Simulation summary

DFT-HSE06 gives YAu$_{5}$ (P6/mmm) an average volume per atom of 20.4 Å3/atom.

DFT (LDA) predicts that CaSnO$_{3}$ (calcium metastannate) (R$\bar{3}$) (under uniaxial strain of -3% in the [11$\bar{2}$0] direction) (remark: without LO-TO splitting) has a highest optical phonon frequency at Γ of 622 1/cm.